low-density amorphous InGaZnO4 (5.53 g/cm³), O atom (bonded to 2 In and 1 Zn; 2.87 Å from the defect) at interstitial H (charge -1; as H on metal; nearest metals In at 1.8 Å, In at 2.1 Å, Zn at 2.9 Å, In at 3.4 Å and In at 3.5 Å) by HSE06 on r2SCAN geometries (remark: such values missed their lab check; a learned potential made the glass; usually not the lowest form at this charge) => ¹⁷O C_Q 5.58 MHz